Simulation summary

orthorhombic MgPb₂SSe₂ (Imm2), (010) facet, 8.8 Å slab by HSE06 => theoretical band gap 1.25 eV
tetragonal PbSnSe₂ (P4/nmm), (101) facet, 8.0 Å slab by rVV10 (remark: doubtful: it includes the strain energy of another functional's geometry) => surface energy 0.47 J/m²